At the HSE06 level, Fe5W (P-62m) (using the WNi5 cell parameters) shows a magnetization M of 2.1 μ_B/atom. According to HSE06, aluminum orthophosphate (Cmmm) has a formation energy per atom of -2.5 eV per atom. Measurements on AlPO4 (berlinite, P3121) find a formation enthalpy of -1733.4 kJ/mol (298.15 K). According to PBEsol on HSE06 bands + spin-orbit coupling, SiSbH (P3m1) has a direction-averaged μe at room temperature of 402.9 cm²/(V s), a μn (⊥ c, T = 300 K) of 486.9 cm²/(V s), a 300 K electron mobility along the crystallographic c-axis of 235.0 cm²/(V s), a directionally averaged hole mobility at room temperature of 730.4 cm²/(V s), a μh (⊥ c, 300 K) of 1078 cm²/(V s) and a mobility of holes in the c direction at room temperature of 34.27 cm²/(V s). According to PBEsol, Zn6ZrO8 (Fm-3m) has an elastic stiffness constant C44 of 70.07 GPa, a Voigt-Reuss-Hill Poisson ratio ν_VRH of 0.336, a polycrystalline longitudinal elastic wave velocity vl of 5.922 km s⁻¹, a vt (polycrystal) of 2.942 km s⁻¹ and a Debye temperature derived from elastic moduli of 445.9 K.